Calculated properties

[r2SCAN] orthorhombic barium bismuth indium selenide Ba2BiInSe5 in Cmc21: n (E ∥ a) = 2.878, n (E ∥ b) = 2.621, nc = 2.624
[r2SCAN] trigonal magnesium carbonate (MgCO3) in P321 (remark: signs depend on the cell's orientation): r11 (electronic contribution) = -0.30 pm/V, r41 (electronic contribution) = 0.00 pm/V
[r2SCAN] monoclinic gold chromium telluride AuCrTe4 in P2/m, Te 3d level, reference: NiTe2, in space group 164: XPS binding energy referenced to EF = 572.72 eV, XPS binding energy shift = 0.10 eV, initial-state contribution to the core-level shift = -0.17 eV, core-level shift due to final-state effects = 0.27 eV
[HSE06 + spin-orbit coupling] orthorhombic InAsS3 in Cmc21, n-type carriers: thermoelectric power at 900 K and a carrier density of 1e+18 cm⁻³ = -606 μV/K, thermoelectric power at 900 K and a carrier density of 1e+19 cm⁻³ = -409 μV/K, thermoelectric power at 900 K and a carrier density of 1e+20 cm⁻³ = -223 μV/K, thermoelectric power at 900 K and a carrier density of 1e+21 cm⁻³ = -96 μV/K